Simulation summary

CrMnPd14 intermetallic (space group P4/mmm, #123) was studied in r²SCAN, where its E_f equals -0.14 eV atom⁻¹. TiTaNb3 intermetallic (space group C2/m, #12) was studied in r²SCAN, where its E_f equals 0.02 eV atom⁻¹. C13H9ClFNO (space group Cc) was studied in r2SCAN+rVV10, where its E_f equals -0.18 eV atom⁻¹. Within r2SCAN+U, YbPu(BO3)2 (space group R-3, #148) is found to have an E_f of -3.22 eV atom⁻¹.